Simulation summary

r2SCAN+rVV10 run on bare Ru(0001), reaction C6H17N2Si* + H2O → SiMe2(NMe2)2 + OH* at a full inhibitor layer of bis(dimethylamino)dimethylsilane (bound by SiMe2(NMe2)2 → SiC6H17N2* + ½ H2; 1.9 per nm²), 1.57 nm² cell (remark: the reference surface relaxed to a lower form) finished: Bader partial charge on the reacting C atom in the transition-state structure = -1.24 e, Bader partial charge on the reacting O atom in the transition-state structure = -1.15 e, Bader partial charge on the reacting H atom in the transition-state structure = 0.47 e